DFT results

YSeF [P63/mmc], (11-20) surface, 7.9 Å film by r²SCAN+SOC → electron affinity 3.2 eV
Sc2ZnAl3 intermetallic [P63/mmc] by SG4 → density of states within about 0.4 eV of the Fermi level 0.696 states/eV per atom